DFT results

rev-vdW-DF2 run on hydroxylated α-cristobalite SiO2(101) (single silanols, 4.9 OH/nm²), band of the torsion of OH bonded to Hf (one mode per cell) at the reacting site after the step O-HfI3* + H2O → O-HfI2(OH)* + HI (earlier: HfI4 binds at O-H and loses I as HI), cell area 1.6 nm² (remark: such values missed their lab check in r2SCAN+rVV10; the product may have lower forms; less sure, as it couples to atoms that were held) finished: harmonic normal-mode frequency = 337 cm-1
RPBE at r2SCAN's lattice run on wurtzite GaN (P63mc, No. 186), Ga vacancy neighboring Al replacing Ga, charge -3, C1 symmetry, local vibrational mode: the 3rd highest of 5 found about its light atoms, in a phonon gap (remark: its lab check passed, but had no case like this) finished: mode frequency (harmonic) = 458 cm-1